Q: What does r²SCAN give for a single N-for-O substitution in an amorphous oxide with cation composition In:Ga:Zn = 1:4:1 (charge -1, as a nitride ion, with N bonded to Ga at 1.86 Å, Ga at 1.88 Å, In at 2.17 Å, In at 2.26 Å) (remark: a learned potential made the glass)?
A: The highest harmonic wavenumber of the defect's atoms, with the host held is 758 cm-1 and the Bader charge of that N is -1.59 e.